Task: estimate the LDA result for willemite-II silicon nitride (remark: doubtful: it includes the strain energy of another functional's geometry).
Answer: energy per atom referenced to the P63/m structure 78.40 meV atom⁻¹